First-principles data

crystal, symmetry, system, theory, result
Cu2MgP2Sr, C2/m, -, DFT-LDA, calculated band gap 0.00 eV
Al2GaHf3PdRh2, Amm2, -, r2SCAN meta-GGA, volume 16.9 Å³ per atom
Ag2BaSn2, I4/mmm, -, r2SCAN+SOC, density of states within about 0.4 eV of the Fermi level 0.373 states/eV per atom
Nb4SiZn, P4/mcc, "neutral Zn on the Si site (ZnSi), 24-atom supercell", SOGGA, density of states within about 0.4 eV of the Fermi level 0.711 states/eV per atom
Ba2SrS3, P-3m1, "(10-10) surface, 11.4 Å film", DFT-LDA, calculated smallest direct gap 1.380 eV
InLa2MgN, P4/mmm, "Fe dopant on a Mg site (FeMg), sublattice concentration 1/6", SevenNet-l3i5 (machine-learned potential), substitution energy 1.22 eV
Hf2Se8TiZr, P3m1, "neutral F interstitial (F(i)), 36-site supercell, all Δμ = 0 relative to the elemental phases", r2SCAN+D3(BJ), defect formation energy -1.57 eV
alpha-P2W, -, "neutral W self-interstitial (W(i)), 36-atom supercell, P-rich conditions", DFT (PBEsol), defect formation energy 5.48 eV
Ca2RuZn3, R-3m, "neutral H interstitial (H(i)), 24-atom supercell", HSE06 hybrid DFT, density of states within about 0.4 eV of the Fermi level 0.386 states/eV per atom
C3Si4Sn, Cm, -, SCAN+rVV10, density of states within about 0.4 eV of the Fermi level 0.108 states/eV per atom
InIr2Mg, P4/mmm, "neutral In vacancy (VIn), 32-atom supercell", DFT (PBEsol), density of states within about 0.4 eV of the Fermi level 0.617 states/eV per atom
(001) tetragonal CsO4Tc surface, -, film thickness 13.9 Å, r2SCAN meta-GGA, mean distance to the nearest neighbour 1.941 Å; distance between the film's outermost nuclei 12.37 Å; shortest distance between two atoms 1.706 Å